Task: estimate the ωB97M-V/SMD//B3LYP-D4 with no outer waters result for [CeCl2(H2O)7]+ in aqueous media (capped square antiprismatic, doublet).
Answer: lowest Wiberg index of any cerium–chlorine bond 0.40, maximum Ce–Cl bond order (Wiberg) 0.48, lowest Wiberg index between cerium and an aqua ligand 0.28 and largest Ce–water Wiberg bond order 0.30

Task: estimate the scalar-relativistic r²SCAN result for an isolated system of one neutral cobalt atom and one neutral krypton atom (spin-polarized (unrestricted), lowest state found).
Answer: net number of unpaired electrons at 2.2 Å 3, net number of unpaired electrons at 2.4 Å 3, net number of unpaired electrons at 2.6 Å 3 and net number of unpaired electrons at 2.8 Å 3

Task: estimate the ωB97M(2)//PBE0-D3(BJ) result for the gas-phase reaction Ru(EtCp)Me(CO)2 + H2 → Ru(EtCp)H(CO)2 + CH4 (remark: not checked against measurements).
Answer: ΔH_298K for the reaction -81.3 kJ mol⁻¹

Q: What does LC-ωPBE-D3(BJ)/SMD//B3LYP-D4 with no outer waters give for the aqueous conversion of [B(C4H4O6)(OH)2]⁻ (tetrahedral, singlet, ligand bound by 1 alcohol O and 1 carboxyl O, protonated at alcohol O and carboxyl O) to [B(C4H3O6)(OH)]⁻ (trigonal planar, singlet, ligand bound by 2 alcohol O, protonated at carboxyl O) (balanced by liquid water; ligand, in any protonation state: L-tartrate) (remark: not checked against measurements)?
A: The ΔG° at 25 °C is -1.1 kJ mol⁻¹.

Task: estimate the HSE06 on r²SCAN+rVV10 geometries result for polar orthorhombic HfO2 (space group Pca2₁) (-3% biaxially strained (011) film, homogeneous polarization reversal along the T-phase path).
Answer: calculated band gap (at the transition state) 6.33 eV

Task: estimate the r²SCAN+rVV10 result for the reaction Si2H6(g) + Cl* → SiH3* + SiH3Cl(g) (exchange with a surface group; the two bonds swap partners) at a surface Ge atom next to Si on Si(001)-(2×1):Cl (2.36 nm² surface cell) (remark: not checked against measurements; includes a rearrangement after desorption).
Answer: max(E_j − E_i) over all states i and later states j of the reaction path, including the desorbed state 2.12 eV

Task: estimate the ωB97M-V with measured sublimation enthalpies result for the reaction Ru(tmm)(CO)3(g) + 11/2 O2(g) → Ru(s) + 4 CO2(g) + 3 CO(g) + 3 H2O(g) (tmm: trimethylenemethane) (remark: this method missed its lab check).
Answer: Δ_rH(298 K) -23.20 eV

Q: What does r²SCAN+rVV10 give for a rearranged form of fluorinated rutile TiO2(110), with terminal F and bridging F, after replacing 1.7 O per nm² by 2 F each (1.15 nm² surface cell) (remark: a rebuilt layer, which a real surface needn't reach; from a provisional projection; sensitive to the slab's thickness)?
A: The mean ICOHP of the intact back bonds to F, O before the modification (lifted surface Ti bonded to 2 F of the added atoms) is -3.51 eV and the mean ICOHP of the intact back bonds to F, O after the modification (lifted surface Ti bonded to 2 F of the added atoms) is -3.65 eV.

Q: What does PBEsol at r²SCAN's lattice give for C on Si's site next to interstitial O in β-Si3N4 [P63/m] (charge -2, C1 symmetry, local vibrational mode: the 2nd highest of 2 found about its light atoms) (remark: further local modes may be missing; may lie within the host's longitudinal optical band)?
A: The ω_harm is 1132 1/cm.

Task: estimate the RPBE//r²SCAN+rVV10 result for the reaction SiH3CH3(g) → SiH2CH3* + H* (dissociative adsorption) at two neighbouring rebonded atoms at a step's foot (bare Si and bare Si) on bare Si(001)-(2×1) surface with rebonded SB steps (4.73 nm² surface cell) (remark: r2SCAN+rVV10 missed its lab check on barriers; the steps were kept buckled, though a level form with spins is lower in some methods).
Answer: apparent barrier referenced to separated reactants 0.18 eV

Task: estimate the rev-vdW-DF2 result for acetone adsorbed on bare Ir(111) (coverage 0.98 per nm², intact).
Answer: shortest O(adsorbate)-Ir(surface) bond length 2.14 Å

Q: What does transition-state theory on r²SCAN+rVV10 give for the reaction MoCl5 → MoCl4* + Cl* at a full inhibitor layer of CF3C2H4SH (bound by CF3C2H4SH + OH* → C3H4SF3* + H2O; 2.7 per nm²), less one molecule per cell, on a-Al2O3 with a surface OH coverage of 7.2 per nm² (1.11 nm² supercell, gas pressure 10 Pa) (remark: not checked against measurements; a product has no bond to the surface, and might desorb; from a constrained structure, not a true saddle; one patch of a glass that a learned potential made; other bonds change too; the product can fall back, so it assumes a further step that takes 1 s; the slab has a lower form; with estimated vibrations)?
A: The log10 of the site-normalized net reaction rate in s⁻¹ at 250 °C, with competing channels neglected is -0.4, the log10 of the site-normalized net reaction rate in s⁻¹ at 400 °C, with competing channels neglected is 1.1 and the log10 of the site-normalized net reaction rate in s⁻¹ at 550 °C, with competing channels neglected is -0.6.

Task: estimate the r²SCAN+rVV10//rev-vdW-DF2 result for the elementary step SiHCH3* → SiCH3* + H* on the Si-terminated (210) surface of TiSi (cell with b < c < a) (remark: not checked against measurements).
Answer: reaction energy relative to isolated adsorbed species, without coadsorbate interactions 0.44 eV

Q: What does r2SCAN give for an O atom (bonded to 3 In and 1 Zn; 1.64 Å from the defect) at interstitial H (charge -1; as a hydroxyl; nearest metals In at 2.5 Å, In at 2.6 Å, Zn at 2.6 Å, Zn at 2.7 Å and In at 2.9 Å) in amorphous In-Ga-Zn oxide (In:Ga:Zn = 5:1:6) (remark: not checked against measurements; a learned potential made the glass; it may ionize in a larger cell; metals trap two of the electrons, and in HSE06 such forms are almost never as stable as charge +1; includes a lasting rearrangement of the glass; without the cell's charged background, about 0.2 eV higher per unit of positive charge; with the core hole its sign may differ)?
A: The O 1s BE shift (initial state only) vs. mean O BE of the defect-free film is 0.02 eV and the ΔE_B(O 1s, initial state) with respect to the same site in the defect-free cell is 0.21 eV.

Q: What does rev-vdW-DF2 give for atomic fluorine incorporated interstitially just below the Si-terminated (111) facet of CoSi2 (weakest-bound of 5 F_ads per cell (10.1 nm⁻²) taken to its lowest-energy site with depth between 2.58 and 5.16 Å, the rest remaining F_ads)?
A: The maximum displacement of a substrate atom due to all F atoms in the supercell is 1.15 Å and the substrate distortion energy E_dist per cell from all fluorine atoms combined is 3.83 eV.

Q: What does PBEsol give for randomly placed Al vacancies in Ni2Al3 [P-3m1] (3.0 per 100 lattice sites, or 5% of the Al sites)?
A: The mass density is 4.82 g/cm^3 and the volume change relative to the perfect crystal with the same number of lattice sites (uncertainty at least 0.5 percentage points) is -0.6 %.

Q: What does PBE0-D3(BJ)//ωB97X-D3(BJ) give for gaseous GeF(NH2)2 (name: diamidofluorogermanium) (remark: not checked against measurements)?
A: The first vertical ionization energy is 8.59 eV, the first adiabatic ionization energy is 7.12 eV, the vertical first electron affinity is 1.27 eV, the adiabatic electron affinity EA_ad is 2.02 eV and the negative-ion vertical detachment energy is 2.87 eV.

Q: What does B2GP-PLYP-D3(BJ)//ωB97X-D3(BJ) give for the reaction Mo(CF3)Cl5(g) + e⁻ → Mo(CF3)Cl4⁻(g) + Cl(g) (remark: not checked against measurements)?
A: The E_th (thermochemical, 0 K) is -2.34 eV.

Task: estimate the r²SCAN on r²SCAN+rVV10 geometries result for a C atom (bonded to H and 2 C, and to Ni of the surface) of intact adsorbed acetylacetone (enol) on clean NiSi(010) (Pnma setting, b the shortest axis) (adsorption density 0.89 nm⁻²) (remark: the thin slab distorts; the surface is metastable, as it has a lower form).
Answer: ground-state Bader charge of C -0.08 e, Bader charge on core-ionised C, counting the hole's positive charge -1.23 e and change in adsorbate Bader electron population from the ground state to the core-hole state (overestimates electron transfer) 0.70

Q: What does binary-encounter-Bethe (BEB) theory on Hartree-Fock orbitals with an ωB97M-V threshold give for gaseous Co2(CO)8 (name: dicobalt octacarbonyl) (remark: not checked against measurements; its ionization threshold is unsure; Hartree-Fock's electronic state may differ from DFT's)?
A: The total electron impact ionisation cross-section at 50 eV is 20.0 Å², the total electron impact ionisation cross-section at 70 eV is 23.3 Å², the total electron impact ionisation cross-section at 100 eV is 24.8 Å², the total electron impact ionisation cross-section at 200 eV is 22.5 Å², the total electron impact ionisation cross-section at 500 eV is 14.8 Å² and the total electron impact ionisation cross-section at 1000 eV is 9.47 Å².

Q: What does HSE06 give for F_i defect in amorphous In-Ga-Zn oxide, cation ratio In:Ga:Zn = 1:1:2 (at a site where it rests at charge -1 as a fluoride ion, with F bonded to In at 2.15 Å, In at 2.19 Å, Zn at 2.20 Å, In at 2.28 Å, Fermi level at the conduction band minimum, against ½F2) (remark: a learned potential made the glass; not checked against measurements; one site in one model)?
A: The ΔE_f (charge -1) is -2.55 eV.

Q: What does scalar-relativistic Hartree-Fock give for an isolated system of one neutral calcium atom and one neutral krypton atom (lowest-energy state found, classical scattering from the repulsive branch, as a function of c.m. collision energy) (remark: not checked against measurements)?
A: The diffusion cross section at 100 eV is 4.65 Å², the diffusion cross section at 300 eV is 2.59 Å², the diffusion cross section at 1000 eV is 1.22 Å² and the diffusion cross section at 3000 eV is 0.589 Å².

Q: What does optB88-vdW//rev-vdW-DF2 give for the surface reaction cyclo[CH2CHCHCHCHCH](ads) → C6H6(ads) + H(ads) on W(110) (remark: the same calculation in rev-vdW-DF2 missed its lab check)?
A: The forward barrier E_a,fwd, referenced to the adsorbed reactant is 0.10 eV.

Q: What does r2SCAN give for grain-boundary Ag in fcc Cu (Σ17 symmetric tilt, (410) plane, [001] axis) (solute on the Cu site 1.9 Å away from the interface plane, boundary area of 0.79 nm² per solute atom) (remark: this method missed its lab check)?
A: The ΔE_seg (bulk Cu substitutional reference, negative = exothermic segregation) is -0.12 eV.

Q: What does r²SCAN+rVV10 on rev-vdW-DF2 geometries give for an ordered monolayer of the alkyne C6H10 (R-C≡CH → RCC* + ½ H2, R = butyl) on bare (100)-oriented TiN surface (4.48 molecules per square nanometre, with 2 in the computational cell) (remark: this kind of calculation missed its lab check; such changes were mostly too negative)?
A: The ΔΦ is 1.03 eV.

Task: estimate the r²SCAN+rVV10//rev-vdW-DF2 result for the elementary step H2* → 2H* on Mo(110) in the presence of 2.3 C6H6* per nm² (surface cell area 1.75 nm²) (remark: the same calculation in rev-vdW-DF2 missed its lab check on clean surfaces' barriers; the clean surface's cell may differ in width).
Answer: E_TS(covered) − E_TS(clean), both relative to the gas phase -0.05 eV

Task: estimate the HISS result for N_O in amorphous In-Ga oxide (In:Ga = 1:1) (on a threefold-coordinated O site with Ga neighbors at 1.85, 1.88 and 2.04 Å in the pristine host) (remark: a learned potential made the glass; not checked against measurements, and a related check on crystals missed; one site in one model).
Answer: (+/-) level's depth below the conduction band minimum 0.81 eV and (+/-) level relative to the valence band maximum 2.91 eV

Task: estimate the transition-state theory on rev-vdW-DF2//r²SCAN+rVV10 result for the reaction Ru(tmm)(CO)3 → Ru(tmm)(CO)2* + CO (Ru(tmm)(CO)3 = tricarbonyl(trimethylenemethane)ruthenium) at a full inhibitor layer of (dimethylamino)trimethylsilane (bound by SiMe3(NMe2) + H* → SiC3H9* + C2H7N; 3.0 per nm²) on hydroxylated m-ZrO2(-111), bridging OH coverage 4.5 nm⁻² (1.33 nm² supercell, gas pressure 10 Pa) (remark: not checked against measurements; from a constrained structure, not a true saddle; with estimated vibrations).
Answer: Arrhenius activation energy at 250 °C, relative to the adsorbed state 4.21 eV, log10(k/s⁻¹) from the adsorbed state at 250 °C -27.7 and decadic logarithm of the reaction probability per incident molecule at 250 °C -42.6

Task: estimate the RPBE + Boltzmann transport result for α-Mg.
Answer: ρ_a(673 K), phonon-limited 10.2 uOhm cm, electrical resistivity due to phonon scattering at 673 K, current along c 8.54 uOhm cm and orientationally averaged phonon-limited resistivity at 673 K 9.58 uOhm cm

Q: What does rev-vdW-DF2//r²SCAN+rVV10 give for the reaction 1/2 F2(g) → F(surface) on initially bare diamond(100), with symmetric dimers (2×1), after adsorbing 2.0 F per nm² (1.01 nm² cell) (remark: r2SCAN+rVV10 missed its lab check on metals; r2SCAN+rVV10's magnetism here may be an artefact)?
A: The coverage-averaged reaction energy, 0 → this coverage is -3.77 eV.

Task: estimate the HSE06 on r²SCAN+rVV10 geometries result for ZB GaN containing 25% magnesium and 12.5% tantalum (cation basis) (zero stress, one Ga30Mg12Ta6N48 special quasirandom structure (SQS)) (remark: this method missed its lab check).
Answer: calculated band gap (counting any defect levels) 2.43 eV

Q: What does HSE06 on r²SCAN geometries give for an additional nickel atom in the amorphous Al2O3 matrix (charge state -1, E_F at midgap, averaged over the lowest-energy site of each cell) (remark: not checked against measurements; a learned potential made the glass)?
A: The solution energy relative to an isolated Ni atom is 0.67 eV.